BeZnTe$_2$ [P3m1, no. 156] / MACE-MPA-0 (machine-learned potential) (remark: without LO-TO splitting) / ω$_{max}$(Γ): 462 cm⁻¹